Crystal & Case & Functional & Mean nearest-neighbor separation [Å] & Vertical distance between the top and bottom atoms [Å] & d_min(Sn–first shell) [Å] & Longest Sn bond length in the first coordination shell [Å] \\
\hline
O2PbSn & 2D form, in-plane uniaxial ε = +2%, ⊥ shortest lattice translation, other dimensions kept constant & DFT-PBE & 2.233 & 2.430 & 2.190 & 2.302 \\